Simulation summary

crystal  space group  case  method  result
InAlP2  P-4m2  +1% biaxial strain in the (001) plane  PET-OMAD-S (machine-learned potential)  elastic strain energy 1.391 meV atom⁻¹; ⟨σ∥⟩ (tension positive) 0.969 GPa
FeCoNi2  Pmm2  -1% uniaxial strain along [001]  MACE-MPA-0 (machine-learned potential)  elastic strain energy 0.803 meV atom⁻¹; stress along the uniaxial loading direction (positive for tension) -2.338 GPa